Within r2SCAN meta-GGA, NbY2KO6 (C2/m) is found to have an average K Bader charge of 0.83 e, an average Y Bader charge of 2.26 e, an average Nb Bader charge of 2.72 e and an average O Bader charge of -1.34 e.
Au2Ti5Si2 (Cmce) was studied in r2SCAN meta-GGA, where its volume-normalized absorption cross section of a small nanosphere in water (400–700 nm) equals 17 μm²/μm³ and its volume-normalized absorption cross section of a small nanosphere in water (700–1350 nm) equals 4.7 μm²/μm³.
Within r2SCAN meta-GGA, Ga7Ag2La3 (R-3m) is found to have an electronic density of states at the Fermi level N(E_F) of 0.35 per eV per atom.
Within r²SCAN with spin–orbit coupling, BaHfS3 (Pnma) is found to have a magnitude of the valence-band spin splitting of 0.00 meV, a VB spin-splitting coefficient α of 0.00 eV Å, a conduction band spin-splitting energy of 0.00 meV and a spin-splitting parameter α of the conduction band of 0.00 eV Å.
Within r²SCAN with spin–orbit coupling, GeTa(PO4)3 (R3c) is found to have a magnitude of the valence-band spin splitting of 0.00 meV and a conduction band spin-splitting energy of 0.00 meV.
Within r²SCAN+rVV10, YLa3P4 (P2/c) is found to have a ρλ along the worst axis of 624 ×10⁻¹⁶ Ω m².
Within r2SCAN meta-GGA, AuZn3 (P63/mmc) is found to have an interband ε_2 at 0.5 eV of 60, an interband ε_2 at 0.75 eV of 30, an interband ε_2 at 1 eV of 16, an interband ε_2 at 1.25 eV of 11, an interband ε_2 at 1.5 eV of 10 and an interband ε_2 at 2 eV of 29.
C3H19NNa2O12P2 (P-1) was studied in r²SCAN+rVV10, where its Pugh's ratio B/G equals 2.22, its P-wave velocity V_P equals 5.50 km/s, its sound velocity v_T (shear mode) equals 2.92 km/s, its Debye-averaged speed of sound equals 3.26 km/s, its Debye characteristic temperature equals 482 K and its minimum phonon thermal conductivity equals 1.6 W m-1 K-1.
C28H12F2I2N4S12 (P-1) was studied in r²SCAN+rVV10, where its N(E_F) with SOC equals 0.10 per eV per atom.
Within r2SCAN meta-GGA, AlNi2Sc (Fm-3m) is found to have a Sc 3d partial density of states at the Fermi level per eV per Sc atom of 0.42, a Ni 3d partial density of states at the Fermi level per eV per Ni atom of 0.56 and an Al 3p partial density of states at the Fermi level per eV per Al atom of 0.39.
Within r2SCAN meta-GGA, GaAgIrLa2 (P2_1/m) is found to have a La 5d partial density of states at the Fermi level per eV per La atom of 0.87, a La 4f partial density of states at the Fermi level per eV per La atom of 0.099, an Ir 5d partial density of states at the Fermi level per eV per Ir atom of 0.30, an Ag 4d partial density of states at the Fermi level per eV per Ag atom of 0.054, a Ga 4s partial density of states at the Fermi level per eV per Ga atom of 0.050 and a Ga 4p partial density of states at the Fermi level per eV per Ga atom of 0.71.
Fe6NiPt (Cmmm) was studied in r2SCAN meta-GGA, where its interband ε_2 at 0.5 eV equals 84, its interband ε_2 at 0.75 eV equals 57, its interband ε_2 at 1 eV equals 31, its interband ε_2 at 1.25 eV equals 23, its interband ε_2 at 1.5 eV equals 22 and its interband ε_2 at 2 eV equals 16.
Within r²SCAN+rVV10, KYBeTe3 (Cmcm) is found to have a principal component of the electric field gradient at the beryllium site of -0.26 ×10²¹ V/m², an EFG asymmetry parameter η at the Be site of 0.76, an absolute value of the nuclear quadrupole coupling constant of beryllium of 0.331 MHz and a position of the highest-frequency peak in the beryllium NQR spectrum of 0.181 MHz.
Au7Ag2Cu2 (Imm2) was studied in r2SCAN meta-GGA, where its real dielectric function ε_1(633 nm) equals -11 and its imaginary relative permittivity (2nk) at 633 nm equals 7.5.
Fe3CuSr4O12 (Im-3m) was studied in r²SCAN+U, where its closest Fe–O contact distance equals 1.86 Å, its closest Cu–O contact distance equals 1.99 Å and its closest Sr–O contact distance equals 2.72 Å.
TaRuMgO6 (P4_2nm) was studied in r2SCAN meta-GGA, where its ⟨μ_spin(Ru)⟩ including induced moments equals 2.88 Bohr magnetons.
sodium thiocyanate (Pnma) was studied in r2SCAN meta-GGA, where its absolute value of the nuclear quadrupole coupling constant of sulfur equals 36.9 MHz and its position of the highest-frequency peak in the sulfur NQR spectrum equals 18.5 MHz.
CaAu2P4 (Fddd) was studied in r2SCAN meta-GGA, where its C44 equals 5.3 GPa, its C55 equals 11.2 GPa and its C66 equals 40.8 GPa.
Within r2SCAN meta-GGA, ZnPtTi (P6_3/mmc) is found to have a C11 of 302 GPa, a C12 of 167 GPa, a C13 of 89.2 GPa, a C33 of 263 GPa and a C44 of 35.3 GPa.
Within r2SCAN meta-GGA, Mn7Zr5 (P-1) is found to have a ρλ along the worst axis of 38.0 ×10⁻¹⁶ Ω m².
Within r²SCAN+U shifted to the HSE06 gap, chromium niobate (C2/m) is found to have a direct optical absorption onset E_onset at 1 μm⁻¹ of 3.94 eV, a calculated absorption onset relative to the band gap of 0.27 eV, a direct optical absorption onset E_onset at 10 μm⁻¹ of 4.12 eV, a direct absorption coefficient at 589 nm of 0.00 per μm and an ideal PCE at 0.5 μm absorber thickness (direct transitions only) of 0.2 %.
Within r2SCAN meta-GGA, AuTi3H3 (Pm-3n) is found to have an interband ε_2 at 0.5 eV of 45, an interband ε_2 at 0.75 eV of 43, an interband ε_2 at 1 eV of 33, an interband ε_2 at 1.25 eV of 29, an interband ε_2 at 1.5 eV of 33 and an interband ε_2 at 2 eV of 18.
TiPuRbBr6 (Cc) was studied in r²SCAN+U+rVV10, where its net magnetic moment μ equals 0.78 μB per atom.
Ga2YCa (Fm-3m) was studied in r2SCAN meta-GGA, where its interband ε_2 at 3 eV equals 12 and its interband ε_2 at 5 eV equals 4.2.
RhCoV2 (P4/mmm) was studied in r2SCAN meta-GGA, where its plasma frequency equals 5.15 eV, its rms Fermi velocity ⟨v_F²⟩^(1/2) equals 3.52 ×10⁵ m/s, its ρ_0λ product equals 7.19 ×10⁻¹⁶ Ω m², its minimum plasma frequency equals 3.86 eV, its maximum plasma frequency equals 5.69 eV and its ρλ along the most favorable axis equals 5.94 ×10⁻¹⁶ Ω m².
Fr3VOF5 (I4mm) was studied in r²SCAN+U, where its calculated minimum vertical gap between the valence and conduction bands equals 2.30 eV and its calculated energy gap including spin-orbit interaction equals 2.30 eV.
Within r2SCAN meta-GGA, LuAgRb2F6 (I4/m) is found to have a closest Lu–F contact distance of 2.12 Å, a closest Ag–F contact distance of 2.42 Å and a closest Rb–F contact distance of 2.88 Å.
Within r²SCAN+rVV10, Au6K4S5 (P-62c) is found to have a closest Au–S contact distance of 2.31 Å and a closest K–S contact distance of 3.14 Å.
Within r2SCAN meta-GGA, AuRuNb6 (Pm-3) is found to have a N(E_F) with SOC of 0.63 per eV per atom.
Ag2P2O5F2 (C2/c) was studied in r²SCAN+rVV10, where its n-type DOS effective mass equals 0.49 m_e, its conduction band effective density of states N_c at 300 K equals 8.7e+18 cm^-3, its E_CB2 − E_CB1 equals 3.02 eV, its hole effective mass equals 5.4 m_e, its m_dh* equals 7.2 m_e and its effective density of states in the valence band at 300 K equals 4.8e+20 cm^-3.
SrFe3O13P3 (P2_1/m) was studied in r²SCAN+U, where its hole effective mass along b equals 1.4 m_e, its effective hole mass along a direction 12° from the a axis equals 17 m_e and its hole effective mass at 12 degrees from the direction perpendicular to the ab plane equals 32 m_e.
IrRh3Ti4 (P4/mmm) was studied in r2SCAN meta-GGA, where its interband ε_2 at 0.5 eV equals 20, its interband ε_2 at 0.75 eV equals 22, its interband ε_2 at 1 eV equals 23, its interband ε_2 at 1.25 eV equals 26, its interband ε_2 at 1.5 eV equals 27 and its interband ε_2 at 2 eV equals 22.